Interstitial N in ZrSiO4 in I41/amd was studied in HSE06 (remark: this charge state isn't settled), where its distance from the N atom to its nearest neighbour, O (charge +5) equals 1.19 Å, its distance from the N atom to its nearest neighbour, O (charge +3) equals 1.24 Å, its distance from the N atom to its nearest neighbour, O (charge 0) equals 1.35 Å and its distance from the N atom to its nearest neighbour, O (charge -1) equals 1.47 Å.
N on O's site in MgZnO2 in Pmc21 (an ordered alloy, on the 2a site with 2 Mg + 2 Zn neighbours at a mean 1.98 Å) was studied in HSE06, where its distance from the N atom to its nearest neighbour, O (charge +3) equals 1.25 Å, its displacement of the N atom from the lattice site (charge +3) equals 0.76 Å, its distance from the N atom to its nearest neighbour, Zn (charge 0) equals 1.96 Å, its displacement of the N atom from the lattice site (charge 0) equals 0.10 Å, its distance from the N atom to its nearest neighbour, Zn (charge -1) equals 1.91 Å and its displacement of the N atom from the lattice site (charge -1) equals 0.05 Å.